First-principles data

θ-Al2O3 (C2/m), vacancy of Al next to interstitial H, charge 0, spin 1, on the Al site with 4 O at a mean 1.77 Å, about C1 symmetry, nucleus: O with 2 Al at 1.90 Å, with the most spin / PBEsol on HSE06 geometries / a$_{iso}$(¹⁷O) -14.5 MHz / anisotropic part b of the ¹⁷O hyperfine interaction (A∥ = a$_{iso}$ + 2b) -55.1 MHz / ¹⁷O C$_{Q}$ -12.4 MHz / atomic spin population (Voronoi partitioning) 0.765 electrons
HfO$_{2}$ (Pca2$_{1}$), H–N complex (H$_\text{i}$–N$_\text{O}$), charge +1, spin 1/2, on the O site with 3 Hf at a mean 2.10 Å, about C1 symmetry, nucleus: O with 4 Hf at 2.12 to 2.31 Å, 2.56 Å from the atom with the most spin / HSE06 (remark: this charge is never the stable one; the electron may be partly the host's own) / a$_{iso}$(¹⁷O) -8.16 MHz / anisotropic part b of the ¹⁷O hyperfine interaction (A∥ = a$_{iso}$ + 2b) -5.25 MHz / ¹⁷O C$_{Q}$ -0.97 MHz / electric field gradient asymmetry parameter 0.78 / atomic spin population (Voronoi partitioning) 0.029 electrons / s-projected spin magnetization within the atom's PAW sphere 0.001 electrons